NH<sub>3</sub>-aided reaction of SiF<sub>3</sub>-N(SiH<sub>3</sub>)<sub>2</sub> (SiN cluster model) with liquid water to break the Si-N bond, microsolvated by 3 extra waters, 1 mol/L etchant, associative route by ωB97M-V/C-PCM//B3LYP-D4 (remark: this method missed its lab check; ωB97M-V's Si-N barriers are far below those from measured etch rates) => Gibbs energy barrier at 25 °C (largest rise from the reactants or any minimum reached first) 56.2 kJ/mol, log10 of the Eyring rate per bond in s⁻¹ (25 °C, 1 mol/L of etchant) 2.9
the aqueous cleavage of the Mo-O bond of MoO2(OH)-OMoO2OH (a cluster model of MoO3) by H2PO4⁻, 3 further explicit waters, etchant at 1 mol/L, a path on which the metal first binds the new group by PBE0-D3(BJ)/SMD//B3LYP-D4 (remark: this method missed its lab check; the vibrations don't confirm a saddle; the metal has fewer neighbors than in many solids, so may react far more easily than its film; the metal may hold too few waters; ωB97M-V's barriers on metals are below measured ones; forms with a further bridge, which can be much lower, were left out) => Gibbs energy barrier at 25 °C (largest rise from the reactants or any minimum reached first) 28.1 kJ/mol, log10 of the Eyring rate per bond in s⁻¹ (25 °C, 1 mol/L of etchant) 7.9
Ti(OH)<sub>3</sub>-NH<sub>2</sub> + H<sub>3</sub>PO<sub>4</sub> reaction in water (Ti–N cleavage, cluster model of an oxidized Ti nitride surface), extra explicit waters: 3, etchant: 1 M, path: new group binds to the metal first by PBE0-D3(BJ)/SMD//B3LYP-D4 (remark: this method missed its lab check; the metal has fewer neighbors than in many solids, so may react far more easily than its film; the metal may hold too few waters; ωB97M-V's barriers on metals are below measured ones) => Gibbs energy barrier at 25 °C (largest rise from the reactants or any minimum reached first) 42.9 kJ/mol, log10 of the Eyring rate per bond in s⁻¹ (25 °C, 1 mol/L of etchant) 5.3
the aqueous oxidation of the Ge-Si bond of Ge(OSiH3)(SiH3)2-SiH3 (a cluster model of SiGe under its native oxide) by H2O2, 3 further explicit waters, etchant at 1 mol/L, an alternative to the lowest path found, multistep oxidation by r2SCAN-D4/SMD//B3LYP-D4 (remark: this method missed its lab check; ωB97M-V's barriers for Ge and SiGe are far above those from measured etch rates) => Gibbs energy barrier at 25 °C (largest rise from the reactants or any minimum reached first) 79.5 kJ/mol